Q: What does r2SCAN+rVV10 give for Tb4SiBr6 (Pbam, orthorhombic)?
A: The Tb 5d orbital occupancy per atom is 1.9, the normalized first moment of the occupied Tb 5d projected density of states about E_F is -3.35 eV, the Si 3p orbital occupancy per atom is 3.1, the normalized first moment of the occupied Si 3p projected density of states about E_F is -2.16 eV, the Br 4p orbital occupancy per atom is 5.3 and the normalized first moment of the occupied Br 4p projected density of states about E_F is -5.15 eV.

Task: estimate the r2SCAN+rVV10 result for ZnNiTe (R3m).
Answer: Te 5p orbital occupancy per atom 4.5 and normalized first moment of the occupied Te 5p projected density of states about E_F -3.13 eV